Simulation summary

a single Cu adatom at a close-packed step of Cu(100) / r2SCAN+rVV10 (remark: this method missed its lab check on metal adatoms) / adsorption energy at the step foot, relative to the free atom (negative = bound): -3.867 eV